Calculated properties

Within TASK on r2SCAN geometries, substitutionally C-doped InAlP2 (P-4m2, 1.56% of P sites, 3.4×10²⁰ cm⁻³) (ordered alloy, neutral dopants in a periodic supercell, undoped r2SCAN lattice parameters, without SOC) (remark: the same calculation in HSE06 missed its lab check) is found to have an optical effective mass (undoped host with as many holes in rigid bands) of 0.580 m_e and a unscreened plasma energy (undoped host with as many holes in rigid bands) of 0.899 eV.
2H-stacked MoS2 (P63/mmc) in which niobium substitutes for 3.12% of the molybdenum atoms (impurity density 5.8×10²⁰ cm⁻³) (bulk layered structure, periodically repeated neutral impurities, r2SCAN+rVV10 lattice of the pure host, spin-orbit coupling not included) was studied in r2SCAN on r2SCAN+rVV10 geometries (remark: the same calculation in HSE06 missed its lab check), where its optical effective mass (undoped host with as many holes in rigid bands) equals 0.845 m_e and its unscreened plasma energy (undoped host with as many holes in rigid bands) equals 0.970 eV.
bulk BP (F-43m) in which Be substitutes for 3.12% of the B (N_Be = 1.3×10²¹ cm⁻³) (periodic dopants in the neutral charge state, lattice vectors of the r2SCAN-relaxed undoped host, spin-orbit effects omitted) was studied in r2SCAN (remark: the same calculation in HSE06 missed its lab check), where its optical effective mass (undoped host with as many holes in rigid bands) equals 0.416 m_e and its unscreened plasma energy (undoped host with as many holes in rigid bands) equals 2.11 eV.
bulk SiGe (F-43m) in which Zn substitutes for 6.25% of the Si (N_Zn = 1.5×10²¹ cm⁻³) (ordered alloy, neutral dopants in a periodic supercell, undoped r2SCAN lattice parameters, without SOC) was studied in LAK on r2SCAN geometries (remark: the same calculation in HSE06 missed its lab check), where its optical effective mass (undoped host with as many holes in rigid bands) equals 0.405 m_e and its unscreened plasma energy (undoped host with as many holes in rigid bands) equals 3.16 eV.